Within r²SCAN-D4/SMD//B3LYP-D4, the aqueous cleavage of the Si-O bond of Si(OSi(OH)3)2F-OSi(OH)3 (a cluster model of SiO2) by H3PO4 (3 additional explicit water molecules, 1 M etchant, associative mechanism) (remark: this method missed its lab check; the change with temperature is unreliable) is found to have a log10 of the Eyring rate constant per bond (s⁻¹) at 80 °C and 1 M etchant of 2.3 and a log10 of the Eyring rate constant per bond (s⁻¹) at 160 °C and 1 M etchant of 2.0.

Within LC-ωPBE-D3(BJ)/SMD//B3LYP-D4, aqueous-phase Si–C scission by HF in the Si(OH)3-CH2SiH3 cluster model of SiC or SiCO (extra explicit H2O: 3, etchant: 1 mol/L, mechanism: dissociative) (remark: this method missed its lab check; the change with temperature is unreliable) is found to have a log10 of the Eyring rate constant per bond (s⁻¹) at 80 °C and 1 M etchant of -12.0.

Within LC-ωPBE-D3(BJ)/SMD//B3LYP-D4, the aqueous-phase H2O2 oxidation of the Si(SiH3)F2-SiH3 cluster model of Si at its Si-Si bond (with 3 extra water molecules treated explicitly, 1 mol L⁻¹ etchant, oxidation via a multistep mechanism) (remark: this method missed its lab check; the change with temperature is unreliable) is found to have a log10 of the Eyring rate constant per bond (s⁻¹) at 80 °C and 1 M etchant of -0.6.

Within ωB97M-V/C-PCM//B3LYP-D4, H3PO4-assisted hydrolysis of the Si–N bond in the SiCN cluster model Si(OH)3-NHCH3 in aqueous solution (3 additional explicit water molecules, 1 M etchant, associative mechanism) (remark: this method missed its lab check; the change with temperature is unreliable; ωB97M-V's Si-N barriers are far below those from measured etch rates) is found to have a log10 of the Eyring rate constant per bond (s⁻¹) at 80 °C and 1 M etchant of 6.7 and a log10 of the Eyring rate constant per bond (s⁻¹) at 160 °C and 1 M etchant of 7.9.